Calculated properties

- held-flat layered hexagonal AlN with 6.25% O substituting on the anion sublattice and 2.08% charge-compensating vacancies on the cation sublattice, clamped to the wurtzite phase's (0001) plane at +3% biaxial strain, Al47N45O3 cell: r²SCAN (remark: the same calculation in HSE06 missed its lab check) theoretical band gap (counting any defect levels) 4.17 eV
- solid Ti(C18H15As)2Cl4 (C18H15As has SMILES c1ccc([As](c2ccccc2)c2ccccc2)cc1), molecular crystal, space group P-1, 1 formula unit per primitive cell, an ordered model of a disordered crystal: rev-vdW-DF2 density 1.601 g/cm³, lowest optical phonon wavenumber at Γ 37 cm-1
- a-SiO2 terminated by OSi(CH3)3 (2.1 nm⁻²) and OH (2.1 nm⁻²), C atom (in C5H9N2, which has no bond to the surface; bonded to 3 H and N; C-N 1.45 Å) of reacted 1,3-dimethylimidazol-2-ylidene (turned into C5H9N2 (with H from the slab, with no bond to the surface)), coverage 0.69 per nm²: PBEsol ΔSCF on r2SCAN+rVV10 geometries (remark: its lab check passed, but had no case like this; one small patch, and a learned potential made the glass; the surface is metastable, as it has a lower form; other products may be lower) core-level C 1s binding energy (from the vacuum level of the adsorbate-free surface, calibrated to one measured line) 292.22 eV
- Mo (bcc) sigma-5 (210)[001] symmetric tilt boundary containing Ca, one solute atom per 0.89 nm²: r²SCAN (remark: not checked against measurements) free-surface segregation energy from a substitutional site in bulk Mo (negative if bound) (solute left where the cleavage finds it) -3.54 eV
- Si-C bond breaking by NH2O⁻ in the water-solvated Si(OH)2F-CH3 cluster model of a low-permittivity organosilicate, 3 further explicit waters, etchant at 1 mol/L, associative path: LC-ωPBE-D3(BJ)/SMD//B3LYP-D4 (remark: this method missed its lab check; B3LYP-D4 and ωB97M-V disagree, so the saddle may be misplaced) Gibbs energy barrier at 25 °C (largest rise from the reactants or any minimum reached first) 147.7 kJ/mol, log10 of the Eyring rate per bond in s⁻¹ (25 °C, 1 mol/L of etchant) -13.1
- the reaction Ni(acac)2(g) + 5 Al(CH3)3(g) + 2 H2(g) → NiAl3(s) + 2 AlH2(acac)(g) + 15 CH3(g), acac: acetylacetonate: optB88-vdW//rev-vdW-DF2 (remark: this method missed its lab check, putting depositions too far uphill) electronic reaction energy 22.33 eV, reaction free energy with each gas at 1 bar (200 °C) 15.19 eV, reaction free energy with each gas at 1 bar (300 °C) 13.97 eV, reaction free energy with each gas at 1 bar (400 °C) 12.76 eV
- dimerized Si(100) (2×1) with a monolayer of F, one on each dimer atom, O atom (in C6H15O3Si; bonded to C and Si; one of 3 alike) of reacted Si(OEt)4 (split into C6H15FO3Si (with F from the slab, with no bond to the surface) and C2H5O (on Si)), coverage 0.85 per nm²: PBEsol ΔSCF on r2SCAN+rVV10 geometries (remark: not checked against measurements; other products may be lower) core-level O 1s binding-energy shift (relative to O bonded to C and Si in gaseous Si(OEt)4) 0.03 eV
- bare Al(111), band of the C-C stretch of CH bonded to two C (mixed with the bend of CH bonded to two C; the 3rd highest in wavenumber of 4 such; one mode per cell) at the reacting site after the step RuCp2 → Ru(C5H5)* + C5H5*, 1.1 nm² cell: GGA-PBEsol (remark: the product may have lower forms) mean length of the stretching bonds 1.420 Å
- amorphous Ta2O5 with 4.7 OH per nm², reaction O-H* + O-Ti(OiPr)3* → (O)2Ti(OiPr)2* + iPrOH (later ligand exchange; following O-H* + Ti(OiPr)4 → O-Ti(OiPr)3* + iPrOH; the grafted Ti is bonded to two O and one OH of the surface), 1.27 nm² cell: RPBE//r2SCAN+rVV10 (remark: r2SCAN+rVV10 missed its lab check on barriers; one patch of a glass that a learned potential made; the path ends above the lowest product, and the step's own rise may be far lower) overall barrier (largest rise from any state to a later one, desorption included) 0.62 eV
- tetragonal SrTiO3(001) (TiO2 termination), clean at the outset, carrying 2.5 adsorbed HBr per nm², removal of one surface atom as H2O(g), 1.21 nm² cell: rev-vdW-DF2//r2SCAN+rVV10 (remark: not checked against measurements; a rebuilt layer, which a real surface needn't reach; an upper bound) removal energy (at the easiest site found, with any ligands taken from the surface) 1.52 eV
- gas-phase ligand exchange Ru(CH3)Cp(CO)2 + SiH3N(CH3)2 → Ru(N(CH3)2)Cp(CO)2 + SiH3CH3: transition-state theory with Eckart tunneling on r2SCAN-D4//ωB97X-D3(BJ) (remark: not checked against measurements) log10 of the rate constant in cm³ molecule⁻¹ s⁻¹ (100 °C, high-pressure limit) -49.5, log10 of the rate constant in cm³ molecule⁻¹ s⁻¹ (200 °C, high-pressure limit) -42.6, log10 of the rate constant in cm³ molecule⁻¹ s⁻¹ (300 °C, high-pressure limit) -38.0, log10 of the rate constant in cm³ molecule⁻¹ s⁻¹ (400 °C, high-pressure limit) -34.8
- H3PO4-mediated Si–N bond cleavage in the Si(NH2)2(OH)-NHSiH3 cluster model of SiN_x in water, 6 further explicit waters, etchant at 1 mol/L, an alternative to the lowest path found, associative path: r2SCAN-D4/SMD//B3LYP-D4 (remark: this method missed its lab check; rough, as a constrained structure stands in for a saddle; ωB97M-V's Si-N barriers are far below those from measured etch rates) Gibbs energy barrier at 25 °C (largest rise from the reactants or any minimum reached first) 50.4 kJ/mol
- wurtzite ZnO with 4.17% Li and 4.17% Al on the cation sublattice, stress-free, one quasi-random Zn44Li2Al2O48 cell, uniform polarization reversal through the layered hexagonal structure: GGA-PBEsol (remark: the same calculation in r2SCAN+rVV10 missed its lab check; real films switch at far lower fields) intrinsic coercive field from the path's steepest slope (forward) 19.1 MV/cm, intrinsic coercive field from the path's steepest slope (backward) 18.0 MV/cm
- amorphous In-Ga-Zn-O (In:Ga:Zn = 3:2:1), O atom (bonded to 2 In, 1 Ga and 1 Zn; 3.56 Å from the defect) at interstitial H (charge +1; as a hydroxyl; nearest metals In at 2.5 Å, In at 2.5 Å, In at 2.6 Å, In at 3.1 Å and Ga at 3.3 Å): r²SCAN (remark: such values missed their lab check; a learned potential made the glass; the sign means little, as η is near 1) quadrupole coupling C_Q of ¹⁷O -2.03 MHz, field-gradient asymmetry η 0.96
- an O vacancy holding one H in amorphous In-Si-Zn oxide (In:Si:Zn = 3:1:2), charge -1, with H bonded to In at 1.87 Å, In at 1.89 Å, In at 2.41 Å, and 2.59 Å from the nearest O: r²SCAN (remark: a learned potential made the glass; this method's wavenumbers just missed their lab check) highest harmonic wavenumber of H 1433 cm-1, Bader charge of H -0.48 e
- amorphous In-Ga-Zn-O (In:Ga:Zn = 2:1:2), In atom (bonded to 5 O; 2.79 Å from the defect) at interstitial H (charge -1; as a hydroxyl; nearest metals Zn at 2.5 Å, In at 2.7 Å, In at 2.8 Å, In at 3.0 Å and Zn at 3.1 Å): r²SCAN (remark: not checked against measurements; a learned potential made the glass; metals trap two of the electrons, and in HSE06 such forms are almost never as stable as charge +1; includes a lasting rearrangement of the glass; without the cell's charged background, about 0.2 eV higher per unit of positive charge; with the core hole its sign may differ) initial-state In 1s binding-energy shift (relative to its element's mean in the defect-free film) 0.42 eV, initial-state In 1s binding-energy shift (relative to the same atom without the defect) 0.39 eV
- F-decorated O vacancy near the interface of amorphous Al2O3 on amorphous SiO2, 0.5 Å into the amorphous Al2O3 from interface 2: HSE (remark: one site in one model; this method missed its lab check) isotropic Al-27 hyperfine coupling of the atom with the most spin (charge state 0) 371.7 MHz
- shorted KNbO3-based FeCAP (P4mm phase, (001) orientation) with V(001) electrodes, 17 cation planes thick, ending in KO, bcc V strained to fit the film, started as one domain, polarity named as it started, planes counted from the interface that the polarization points away from: r2SCAN+rVV10 (remark: not checked against measurements; the electrode is strained by up to 5.8%; the film split into two opposed domains, so its polarization and field are only means) out-of-plane polar cation-anion offset in cation plane 13 -0.07 Å, out-of-plane polar cation-anion offset in cation plane 14 -0.14 Å, out-of-plane polar cation-anion offset in cation plane 15 -0.12 Å, out-of-plane polar cation-anion offset in cation plane 16 -0.16 Å, out-of-plane polar cation-anion offset in cation plane 17 -0.42 Å
- the reaction Ni(tmeda)(C2H5)Cl* + H* → Ni(tmeda)Cl* + C2H6* on Al-terminated NiAl(100), tmeda: tetramethylethylenediamine: r2SCAN+rVV10//rev-vdW-DF2 (remark: the same calculation in rev-vdW-DF2 missed its lab check; a bond is so stretched that an adsorbate may be little more than its pieces; a pose with a barely broken bond is lower; an earlier saddle may be higher; the top lies below the separated reactants or products) activation barrier from the separately adsorbed reactants -0.28 eV
- (2,4-dimethylpentadienyl)(ethylcyclopentadienyl)ruthenium adsorbed on bare RuO2(110), coverage 0.85 per nm², intact: vdW-DF2 (remark: partly dissociated, with a bond stretched by over 18%) shortest bond from adsorbate C to surface O 1.44 Å
- gaseous Sc(NH2)(OEt)2, name: amidodiethoxoscandium: G0W0@ωB97X-D3(BJ)//ωB97X-D3(BJ) (remark: not checked against measurements) binding energy of occupied level 13 (counted from the highest, with levels of like energy grouped) 23.6 eV, binding energy of occupied level 14 (counted from the highest, with levels of like energy grouped) 24.9 eV, binding energy of occupied level 15 (counted from the highest, with levels of like energy grouped) 29.6 eV, binding energy of occupied level 16 (counted from the highest, with levels of like energy grouped) 38.3 eV
- Y substituted at the Cu position in non-crystalline Cu50Ta50, mean over sites: PBEsol on r2SCAN geometries (remark: not checked against measurements; a learned potential made the glass; only 1 site gave a value; sites were chosen for an easy hop of the host's atom) barrier to hop into a neighbouring Cu vacancy 0.42 eV
- aminated monoclinic HfO2(001), with 3.8 bridging NH2 and 3.8 bridging OH per nm², surface N atom (bonded to 2 H, and to C of the adsorbate; 2.0 Å above the adsorbate-free surface's top heavy atom) beside reacted CO2 (turned into CH2NO2 (with NH2 from the slab, on Hf)), coverage 0.95 per nm²: HSE06 ΔSCF on r2SCAN+rVV10 geometries (remark: its lab check passed, but had no case like this; the surface is metastable, as it has a lower form; other products may be lower) core-level N 1s binding energy (from the vacuum level of the adsorbate-free surface, calibrated to one measured line) 405.14 eV
- H_i near the h-BN/1L-WSe2 interface, 0.5 Å into the monolayer WSe2 from interface 2, bonded to 1 N at charge +1, bonded to 1 B at charge -1: HSE06+D3(BJ) (remark: one site in one model; a metastable level; includes a wider rearrangement of the stack; not converged with the cell's size; this method missed its lab check; includes rebonding) vertical level above valence band of monolayer WSe2 (charge 0 to -1) 1.43 eV, relaxation energy after the vertical transition (charge 0 to -1) 0.46 eV, vertical level above valence band of monolayer WSe2 (charge -1 to 0) 0.16 eV, relaxation energy after the vertical transition (charge -1 to 0) 0.82 eV, mass-weighted displacement ΔQ between the charge states (0/-1) 3.2 amu^½ Å